DFT results

crystal & symmetry & theory & remark & E$_{mix}$ (ref. PuBi and PuSb, both Fm-3m) [meV/atom] \\
\hline
BiPu$_2$Sb & P4/mmm & HSE06 & doubtful: it includes the strain energy of another functional's geometry & -124.7 \\